{"formula": "clean (0001) face of Al₂O₃ in the alpha phase", "case": "surface Al atom (bonded to 5 O; 1.5 Å below the adsorbate-free surface's top heavy atom; one of 2 alike) beside reacted SiHCl3 (split into Cl2HSi (on Al and O) and Cl (on Al)), coverage 0.73 per nm²", "xc": "PBEsol ΔSCF on r2SCAN+rVV10 geometries", "remark": "its lab check passed, but had no case like this; other products may be lower", "Al 2p3/2 BE shift from the substrate signal [eV]": 0.22}